DFT results

Ca1 Cd1 P4 Si2 [I-4, #82]; r2SCANh; net magnetization: 0.00 μ_B/atom
GaCrO3 [C2/c]; r2SCAN+U; net magnetization: 0.00 μ_B/atom
pseudolyonsite (Cu₃V₂O₈); r2SCAN+U; net magnetization: 0.00 μ_B/atom
Sc7Cl12 [R-3]; r2SCAN; net magnetization: 0.00 μ_B/atom